{"compound": "reaction WH2Cp2(g) + 4 H2(g) → W(s) + 5 C2H4(g)", "method": "rev-vdW-DF2", "remark": "this method missed its lab check, putting depositions too far uphill", "electronic reaction energy [eV]": -0.40, "reaction free energy with each gas at 1 bar (200 °C) [eV]": -0.62, "reaction free energy with each gas at 1 bar (300 °C) [eV]": -0.79, "reaction free energy with each gas at 1 bar (400 °C) [eV]": -0.95}
{"compound": "reaction Ru(C6H6)(chd)(g) + 8 H2(g) → Ru(s) + C6H6(g) + 6 CH4(g)", "system": "chd: 1,3-cyclohexadiene", "method": "optB88-vdW//rev-vdW-DF2", "remark": "this method missed its lab check, putting depositions too far uphill", "electronic reaction energy [eV]": -7.45, "reaction free energy with each gas at 1 bar (200 °C) [eV]": -5.63, "reaction free energy with each gas at 1 bar (300 °C) [eV]": -5.49, "reaction free energy with each gas at 1 bar (400 °C) [eV]": -5.32}
{"compound": "the reaction 5 MoCl4(g) + 29/3 SiH3CH3(g) → Mo5Si3(s) + 20/3 SiHCl3(g) + 67/6 H2(g) + 29/3 CH3(g)", "method": "rev-vdW-DF2", "remark": "this method missed its lab check, putting depositions too far uphill", "electronic reaction energy [eV]": 3.98, "reaction free energy with each gas at 1 bar (200 °C) [eV]": -4.12, "reaction free energy with each gas at 1 bar (300 °C) [eV]": -5.53, "reaction free energy with each gas at 1 bar (400 °C) [eV]": -6.96}
{"compound": "reaction Pt(acac)2(g) + 6 H2O(g) → Pt(s) + 10 CO(g) + 13 H2(g)", "system": "acac: acetylacetonate", "method": "RPBE//rev-vdW-DF2", "remark": "this method missed its lab check, putting depositions too far uphill", "electronic reaction energy [eV]": 13.42, "reaction free energy with each gas at 1 bar (200 °C) [eV]": -0.04, "reaction free energy with each gas at 1 bar (300 °C) [eV]": -2.21, "reaction free energy with each gas at 1 bar (400 °C) [eV]": -4.39}